First-principles data

ZnIn5S8 (space group F-43m) by r²SCAN (remark: metallic, and in good metals electrons carry most of the heat) => electronic thermal conductivity by Wiedemann Franz at 300 K 10 W/(m K), bulk over shear modulus 3.56, longitudinal sound speed 4.52 km/s, transverse sound speed 2.04 km/s, mean sound speed 2.30 km/s, Debye temperature 242 K, minimum lattice thermal conductivity 0.60 W/(m K)